monoclinic Co4 Fe1 Ni8 (space group #12), (110)-oriented surface, 9.5 Å film; r²SCAN; net spin moment: 1.26 Bohr magnetons per atom